Simulation summary

## gas-phase ion-pair formation e⁻ + HfMeCl3 → HfMeCl2⁺ + Cl⁻ + e⁻
PBE0-D3(BJ)//ωB97X-D3(BJ) results
remark: not checked against measurements
thermochemical threshold at 0 K: 9.06 eV

## F-loss channel forming CrF⁻ in DEA to gaseous CrF₂
B2GP-PLYP-D3(BJ)//ωB97X-D3(BJ) results
remark: not checked against measurements
thermochemical threshold at 0 K: 4.32 eV

## electron-induced dipolar dissociation of gaseous MgF(NH₂) into F⁻ and Mg(NH₂)⁺
CCSD(T)//ωB97X-D3(BJ) results
remark: not checked against measurements
thermochemical threshold at 0 K: 9.88 eV

## gas-phase dissociative ionization e⁻ + GeH2(SMe2) → GeH(SMe2)⁺ + H + 2 e⁻
B2GP-PLYP-D3(BJ)//ωB97X-D3(BJ) results
remark: not checked against measurements
thermochemical threshold at 0 K: 9.07 eV

## gas-phase ion-pair formation e⁻ + Rh(MeCp)(cod) → Rh(cod)⁺ + MeCp⁻ + e⁻, cod: 1,5-cyclooctadiene
ωB97M-V//ωB97X-D3(BJ) results
remark: not checked against measurements
thermochemical threshold at 0 K: 8.26 eV

## the gas-phase dissociative electron attachment e⁻ + Ti(SH) → Ti⁻ + SH
B2GP-PLYP-D3(BJ)//ωB97X-D3(BJ) results
remark: not checked against measurements
thermochemical threshold at 0 K: 3.15 eV

## gas-phase ion-pair formation e⁻ + SnMeBr → SnBr⁺ + CH3⁻ + e⁻
r2SCAN-D4//ωB97X-D3(BJ) results
remark: not checked against measurements
thermochemical threshold at 0 K: 9.44 eV

## gas-phase electron–TeH(NCO) collision process yielding the Te(NCO)⁺ fragment ion, a neutral H atom and 2 free electrons
r2SCAN-D4//ωB97X-D3(BJ) results
remark: not checked against measurements
thermochemical threshold at 0 K: 11.14 eV

## the gas-phase dissociative electron attachment e⁻ + SiBrI2 → SiI2 + Br⁻
PBE0-D3(BJ)//ωB97X-D3(BJ) results
remark: not checked against measurements
thermochemical threshold at 0 K: -0.81 eV

## Cl-loss channel forming Ga(AsH₃)⁻ in DEA to gaseous GaCl(AsH₃)
PBE0-D3(BJ)//ωB97X-D3(BJ) results
remark: not checked against measurements
thermochemical threshold at 0 K: 4.14 eV

## the gas-phase dissociative ionization e⁻ + Rh(O)H → RhH⁺ + O + 2 e⁻
r2SCAN-D4//ωB97X-D3(BJ) results
remark: not checked against measurements
thermochemical threshold at 0 K: 12.85 eV

## the gas-phase ion-pair formation e⁻ + Hf(MeCp)(NMe2)3 → Hf(MeCp)(NMe2)2⁺ + NMe2⁻ + e⁻
PBE0-D3(BJ)//ωB97X-D3(BJ) results
remark: not checked against measurements
thermochemical threshold at 0 K: 8.49 eV

## gas-phase dissociative electron attachment e⁻ + SnCl3(OiPr) → SnCl3 + OiPr⁻
PBE0-D3(BJ)//ωB97X-D3(BJ) results
remark: not checked against measurements
thermochemical threshold at 0 K: 1.33 eV

## gas-phase ion-pair formation e⁻ + ZrCl2(NMe2)2 → ZrCl2(NMe2)⁺ + NMe2⁻ + e⁻
PBE0-D3(BJ)//ωB97X-D3(BJ) results
remark: not checked against measurements
thermochemical threshold at 0 K: 10.06 eV

## the gas-phase dissociative ionization e⁻ + Mo(O2CH)3 → Mo(O2CH)2⁺ + O2CH + 2 e⁻
PBE0-D3(BJ)//ωB97X-D3(BJ) results
remark: not checked against measurements
thermochemical threshold at 0 K: 11.87 eV

## gas-phase dissociative electron attachment e⁻ + Si(NMe2)(OMe) → Si(NMe2)⁻ + OCH3
CCSD(T)//ωB97X-D3(BJ) results
remark: not checked against measurements; a ground state's spin is unsure
thermochemical threshold at 0 K: 4.48 eV

## electron-induced dipolar dissociation of gaseous Si(O)H(OH) into H⁻ and SiO(OH)⁺
ωB97M-V//ωB97X-D3(BJ) results
remark: not checked against measurements
thermochemical threshold at 0 K: 12.08 eV

## gas-phase dissociative ionization e⁻ + AlH3(SMe2) → AlH2(SMe2) + H⁺ + 2 e⁻
r2SCAN-D4//ωB97X-D3(BJ) results
remark: not checked against measurements
thermochemical threshold at 0 K: 17.07 eV

## gas-phase dissociative electron attachment e⁻ + MgCp(NCO) → Mg(NCO) + Cp⁻
ωB97M-V//ωB97X-D3(BJ) results
remark: not checked against measurements
thermochemical threshold at 0 K: 1.87 eV

## gas-phase dissociative ionization e⁻ + InMe(hfac) → In(hfac) + CH3⁺ + 2 e⁻, hfac: hexafluoroacetylacetonato
ωB97M-V//ωB97X-D3(BJ) results
remark: not checked against measurements
thermochemical threshold at 0 K: 10.42 eV

## gas-phase dissociative ionization e⁻ + TaCl2(OEt) → TaCl(OEt) + Cl⁺ + 2 e⁻
r2SCAN-D4//ωB97X-D3(BJ) results
remark: not checked against measurements; a ground state's spin is unsure
thermochemical threshold at 0 K: 17.85 eV

## the gas-phase dissociative electron attachment e⁻ + InMe(SMe) → InMe + SMe⁻
PBE0-D3(BJ)//ωB97X-D3(BJ) results
remark: not checked against measurements
thermochemical threshold at 0 K: -0.07 eV

## gas-phase dissociative ionization e⁻ + MoCp(OMe) → MoCp + OCH3⁺ (rearranged) + 2 e⁻
PBE0-D3(BJ)//ωB97X-D3(BJ) results
remark: not checked against measurements
thermochemical threshold at 0 K: 12.10 eV

## the gas-phase dissociative ionization e⁻ + SiH3(StBu) → SiH2(StBu)⁺ + H + 2 e⁻
B2GP-PLYP-D3(BJ)//ωB97X-D3(BJ) results
remark: not checked against measurements
thermochemical threshold at 0 K: 10.29 eV